Computed values

formula & system & functional & C_Q(⁷⁵As) [MHz] & Voronoi spin population of the atom [electrons] \\
\hline
GaAs & Co replacing Ga (CoGa), charge -1, spin 3/2, about Td symmetry, nucleus: As with 4 Ga at 2.45 to 2.46 Å, 10.12 Å from the atom with the most spin, mean of 12 alike & DD-PBE0 on HSE06 geometries & -1.52 & 0.003 \\